Computed values

Within MACE-MPA-0+D3(BJ) (machine-learned potential), tetragonal TiZrHfGeO8 in I-4 is found to have an enthalpy of mixing ΔH_mix from the I-4 end members HfZrGe2O8 and HfZrTi2O8 of -1.088 meV/atom.